DFT results

formula	system	method	remark	new Mg-O bond length in the product [Å]
amorphous InGaZnO4 with 6.9 OH/nm²	reaction O-H* + O-Mg(C5H5)* → (O)2Mg* + CpH (later ligand exchange; following O-H* + MgCp2 → O-Mg(C5H5)* + CpH; the grafted Mg is bonded to one O and one OH of the surface), A = 1.16 nm² per surface cell	r²SCAN+rVV10	may be largely strain; one patch of a glass that a learned potential made	1.87